First-principles data

GaAlAg$_{2}$Zr$_{2}$ (P-6m2) by rev-vdW-DF2 (remark: doubtful: it includes the strain energy of another functional's geometry) -> ZrAgAl–ZrAgGa mixing energy (P-6m2 endmembers as reference) -0.013 meV per atom